First-principles data

Within DD-RSH-CAM, interstitial N in Ge4Se3S in P-1 (an ordered alloy) (remark: this charge state isn't settled) is found to have a closest nitrogen–germanium distance, charge state -1 of 1.78 angstrom and a closest nitrogen–germanium distance, charge state -3 of 1.84 angstrom.